First-principles data

compound; system; method; remark; quadrupole coupling C_Q of ¹⁷O [MHz]
amorphous InGaZnO4 generated with a cooling rate of 270 K/ps; "O atom (bonded to 1 In, 1 Ga and 2 Zn; to 1 In, 1 Ga and 1 Zn without the defect; 2.92 Å from the defect) at an O vacancy (charge 0; the missing O was bonded to 1 In, 1 Ga and 2 Zn; nearest metals Ga at 1.5 Å, Zn at 1.8 Å, In at 2.3 Å, Zn at 2.6 Å and Ga at 3.4 Å)"; HSE06 on r²SCAN geometries; "such values missed their lab check; a learned potential made the glass; the structure isn't a minimum in HSE06; includes a lasting rearrangement of the glass"; -2.05